Computed values

Task: estimate the r2SCAN+U result for MnSi₂B₂O₈ (space group P-1) (remark: the magnetic order is undecided).
Answer: magnetic moment 0.4 μB/atom

Q: What does DFT-r2SCAN give for Co₄Ba₃NaN₄ (space group Pma2)?
A: The magnetic moment is 0.0 μB/atom.

Task: estimate the DFT-r2SCAN result for AlFeMgTe₄ (space group P3m1).
Answer: magnetic moment 0.0 μB/atom

Q: What does r2SCAN+rVV10 give for RuCrO₅ (space group P-42₁m)?
A: The magnetic moment is 0.3 μB/atom.